Computed values

| formula | system | functional | out-of-plane translational kinetic energy of the SiF group at time 125.2 fs [eV] | out-of-plane translational kinetic energy of the SiF group at time 159.79 fs [eV] | out-of-plane translational kinetic energy of the SiF group at time 199.02 fs [eV] |
|---|---|---|---|---|---|
| Si(100)-2×1 fully covered by F-Si-Si-F dimers | recoil ejection of SiF from the surface, kick 25° from the outward normal at a random open azimuth to the group SiF as a whole, which has 3 Si-Si bonds to the surface and whose Si lies 1.51 Å below the highest atom, 1.18 nm² cell at 0 K, one trajectory after a recoil of 8.762 eV | r²SCAN molecular dynamics | 0.62 | 0.46 | 0.37 |